DFT results

formula  space group  case  theory  remark  result
CH3 adsorbed on Si-terminated NiSi2(111)  -  -  RPBE//rev-vdW-DF2  the same calculation in rev-vdW-DF2 missed its lab check on binding energies  Gibbs free energy change on adsorption (harmonic) at 200 °C and 10 Pa -1.04 eV; Gibbs free energy change on adsorption (harmonic) at 300 °C and 10 Pa -0.80 eV; Gibbs free energy change on adsorption (harmonic) at 400 °C and 10 Pa -0.56 eV
H-decorated Al_In defect in the near-interface region of a-Al<sub>2</sub>O<sub>3</sub> on bixbyite In<sub>2</sub>O<sub>3</sub>(001)  -  6.6 Å into the bixbyite In2O3 from interface 1  HISS  one site in one model; not checked against measurements  detachment energy of hydrogen as a free atom, with the charge state staying at +1 4.91 eV; energy cost of removing the bound H as a free atom with E<sub>F</sub> at mid-gap of bixbyite-phase In<sub>2</sub>O<sub>3</sub> 4.12 eV; energy cost of removing the bound H as a free atom with E<sub>F</sub> at the conduction band edge of bixbyite-phase In<sub>2</sub>O<sub>3</sub> 2.35 eV
bare Si<sub>0.5</sub>Ge<sub>0.5</sub>(100) in the p(2×2) buckled-dimer reconstruction  -  methylsilane adsorbed, 1.22 nm² cell, gas at 10 Pa  transition-state theory on rev-vdW-DF2//r²SCAN+rVV10  not checked against measurements; one random arrangement of the alloy  base-10 logarithm of the equilibrium fractional coverage of the intact adsorbate at 250 °C, without reactions -7.2
the reaction Ir(CH2CHCH2)2* + H* → Ir(CH2CHCH2)* + CH3CHCH2* on Al/Ir-terminated IrAl(110)  -  -  harmonic transition-state theory on RPBE//rev-vdW-DF2  a bond is so stretched that an adsorbate may be little more than its pieces; the path may not begin at the reactant's pose  log10 of the forward rate constant in site⁻¹ s⁻¹ at 200 °C and unit coverages 4.2; log10 of the forward rate constant in site⁻¹ s⁻¹ at 300 °C and unit coverages 5.7; log10 of the forward rate constant in site⁻¹ s⁻¹ at 400 °C and unit coverages 6.7
Mn at the Cu/SiO<sub>2</sub> coincidence phase boundary, (111) plane of Cu against the O-terminated (0001) plane of α-quartz SiO<sub>2</sub>  -  one solute atom per 0.66 nm², matched at 4:1 surface cells, rotated by 0°, SiO2 strained by 2.8% and 2.8%  DFT-r2SCAN  not checked against measurements; an idealized interface, with no sites tried inside the SiO2  min E<sub>seg</sub> vs. substitutional solute in bulk Cu (E<sub>seg</sub> < 0: segregation favored) -1.20 eV
out-diffusion of nitrogen at the (111) face of rhodium  -  the most weakly bound atom of an adsorbed layer of 5.3 N atoms/nm² (3 per cell), with the others left on the surface, from its most stable site up to 2.15 Å deep to that on the surface  rev-vdW-DF2 + harmonic transition-state theory  not checked against measurements  log₁₀[k(200 °C)/s⁻¹] 7.0; log₁₀[k(300 °C)/s⁻¹] 8.1; log₁₀[k(400 °C)/s⁻¹] 8.9
reaction Ir(acac)3* → Ir(CH3C(O)CC(CH3)O)(acac)2* + H* on Ir(111) precovered with 3.7 NH per nm²  -  1.61 nm² cell, acac: acetylacetonate  harmonic transition-state theory on r²SCAN+rVV10//rev-vdW-DF2  the same calculation in rev-vdW-DF2 missed its lab check on clean surfaces' barriers; the layer rearranges into a higher form than its reference, and a lower one may exist; the search may have missed a lower arrangement of the layer; may be too fast, as any rise to the separated fragments isn't counted  log10 of the forward rate constant in s⁻¹ at 200 °C 11.5; log10 of the forward rate constant in s⁻¹ at 300 °C 11.1; log10 of the forward rate constant in s⁻¹ at 400 °C 10.9
F-Si(100) surface (2×1, 1 F on each dimer atom)  -  etch step (*Si)2(*SiF)CF → the surface without it + CF2(g) (CF2 leaving, with its neighbour's F; C in place of the reacting Si atom), 1.18 nm² cell  HSE06-D3(BJ)//r²SCAN+rVV10  its k-points omit Γ, so the gap may be too wide; the saddle covers only part of the step  calculated electronic band gap of the thin slab in the transition structure, with surface states included 0.90 eV
amorphous TiO<sub>2</sub> with 4.1 OH per 100 Å² of surface  -  reaction OH* + BuSH → SBu* + H2O (BuSH = butanethiol), 1.46 nm² cell  ωB97M-V//r²SCAN+rVV10  r2SCAN+rVV10 missed its lab check on barriers; one patch of a glass that a learned potential made  activation barrier relative to the adsorbed state 0.50 eV; ΔE‡ relative to the separated reactants -0.62 eV
aqueous cleavage of the Sn-O bond of Sn(CH3)(OH)2-OSn(OH)2CH3 (a cluster model of a tin-oxo resist) by HF with H3O⁺  -  3 further explicit waters, etchant at 1 mol/L, its parts already together, a path on which the metal first binds the new group  ωB97M-V/C-PCM//B3LYP-D4  this method missed its lab check; includes the metal's uptake of water; the metal may hold too few waters; forms with a further bridge, which can be much lower, were left out  Gibbs free energy of association of the separated reactants into the reactant complex at 25 °C -65.9 kJ mol⁻¹; G(TS1) − G(separated reactants) for Sn–F formation at 25 °C -13.6 kJ mol⁻¹; G(intermediate) − G(separated reactants) at 25 °C (bond intact, new non-aqua ligand on the metal) -88.1 kJ mol⁻¹; Gibbs free energy change ΔG on going from the separated reactants to the second TS (Sn–O scission) at 25 °C -46.8 kJ mol⁻¹; product-complex free energy at 25 °C, referenced to the free reactants -55.5 kJ mol⁻¹
tetragonal niobium monophosphide  I4<sub>1</sub>md  freestanding 0.67 nm thick membrane with (100) surface orientation, made, 4 atomic layers  PBEsol on rescaled r²SCAN geometries  -  N(E<sub>F</sub>) 0.642 states/(eV atom)
Mo  Im-3m  B trapped at a vacancy, vacancies in equilibrium, under 1 bar each of B2H6 and H2, if no compound forms  DFT-r2SCAN  not checked against measurements  log10 of the boron solubility (atoms per host atom) at 100 °C -20.3; log10 of the boron solubility (atoms per host atom) at 400 °C -8.1; log10 of the boron solubility (atoms per host atom) at 800 °C -2.3
the reaction RuO3* → RuO2* + O* on Ru(0001) precovered with 3.9 C per nm²  -  1.02 nm² cell  rev-vdW-DF2  this method puts whole depositions too far uphill; the layer rearranges into a higher form than its reference, and a lower one may exist; an adsorbed state may be short-lived; the search may have missed a lower arrangement of the layer  reaction energy relative to isolated adsorbed species, without coadsorbate interactions -0.70 eV
interstitial S at the asymmetric 52.2° grain boundary (3 -4 0)/(2 -11 10) (Σ75) in fcc Cu  -  site ranked 3 of 62 from the most stable by a learned potential, 1.04 solute atoms per nm²  DFT-r2SCAN  -  minimum S–Cu separation 2.20 Å; Bader charge q<sub>B</sub> of the S impurity -0.82 e; volume of the S solute's Voronoi cell 11.3 Å3
substitutional Si on an Hf site near the amorphous HfO<sub>2</sub>/amorphous InGaZnO<sub>4</sub> interface  -  2.5 Å into the amorphous HfO2 from interface 2, at a site bonded to 6 O, Fermi level at the VBM of amorphous InGaZnO4, against Si and hcp Hf  DFT-r2SCAN  one site in one model; includes a wider rearrangement of the stack; not checked against measurements  defect formation energy E<sub>f</sub> for q = +2 1.52 eV; defect formation energy E<sub>f</sub> for q = +1 2.35 eV; defect formation energy E<sub>f</sub> for q = 0 2.49 eV
a-InGaZnO<sub>4</sub> at a low density of 5.53 g/cm³  -  O atom (bonded to 1 In, 1 Ga and 1 Zn; 3.77 Å from the defect) at an O vacancy (charge +2; the missing O was bonded to 3 In and 1 Ga; nearest metals Ga at 2.1 Å, In at 2.4 Å, In at 2.4 Å, In at 2.6 Å and In at 3.1 Å)  LAK on r²SCAN geometries  such values missed their lab check; a learned potential made the glass  C_Q (e²qQ/h) of ¹⁷O 5.11 MHz
dissociative electron capture by gaseous SeBr(NH<sub>2</sub>) to form the SeBr⁻ anion and neutral NH<sub>2</sub>  -  -  CCSD(T)//ωB97X-D3(BJ)  not checked against measurements  thermochemical threshold at 0 K 0.05 eV
SiO<sub>2</sub>(101) surface in the α-cristobalite phase with a silanol number of 4.9 OH/nm² (single silanols)  -  etch step (*O)2Si(OH)2 + H2O(g) + NH3(g) → (*O)Si(OH)3 + *OH + NH3(g) (H2O breaking the Si-O back bond, with NH3 as the proton's relay; once the site has reacted with 1 H2O), 1.63 nm² cell  HSE06-D3(BJ)//r²SCAN+rVV10 with a CCSD(T) cluster correction  r2SCAN+rVV10 missed its lab check on barriers; a better way to the gas may need less; a higher saddle may lie on the way; the saddle covers only a later part of the step  overall energy barrier (largest increase from any state to a subsequent one, including desorption) 1.22 eV
Pt-site Mo in free-standing 1T-PtSe<sub>2</sub> single layer  -  -  rev-vdW-DF2  a lower bound, as the guest's own compounds aren't counted; not checked against measurements  formation energy at q = 0 under platinum-rich conditions with body-centered cubic molybdenum as the Mo source 0.94 eV; formation energy at q = 0 under selenium-rich conditions with body-centered cubic molybdenum as the Mo source 0.06 eV
a Si dangling bond (backed by three C) near the interface of SiO2 on 4H-SiC(11-20)  -  0.8 Å into the 4H-SiC from interface 2, total charge 0, reaction: Si• + H2 → Si-H + H  RPBE  one path at one site in one model; the H2 is bound to the site; the same calculation in HSE06 missed its lab check  forward activation energy 0.12 eV; activation energy for the reverse reaction, E<sub>a</sub>,r 0.03 eV; total-energy change from initial to final state 0.10 eV
gas-phase electron-impact dissociative ionization GeH<sub>2</sub>(SiH<sub>3</sub>) + e⁻ → H⁺ + GeH(SiH<sub>3</sub>) + 2e⁻  -  -  ωB97M-V//ωB97X-D3(BJ)  not checked against measurements  thermochemical threshold at 0 K 15.94 eV
4H-carborundum  -  point defect Ta<sub>i</sub>, net spin 0 μB at charge +3 and 1 μB at charge +2  DFT-r2SCAN  from an extrapolated curve; such barriers missed their lab check, and real ones can be far lower  classical barrier to electron trapping by the defect in charge state +3, from configuration-coordinate curves 1.50 eV
gas-phase ion-pair formation e⁻ + InMe(NHMe) → InMe⁻ + NHMe⁺ (rearranged) + e⁻  -  -  CCSD(T)//ωB97X-D3(BJ)  not checked against measurements  thermochemical threshold at 0 K 7.11 eV
free pair of neutral niobium and gold atoms  -  lowest electronic state found, the interaction energy over the bare nuclei's repulsion  scalar-relativistic r²SCAN  not checked against measurements  screening function of the repulsive pair potential at 1.4 Å 0.00120; screening function of the repulsive pair potential at 1.5 Å 0.000808; screening function of the repulsive pair potential at 1.6 Å 0.000527; screening function of the repulsive pair potential at 1.8 Å 0.000178; screening function of the repulsive pair potential at 2 Å -4.45e-06; screening function of the repulsive pair potential at 2.2 Å -9.75e-05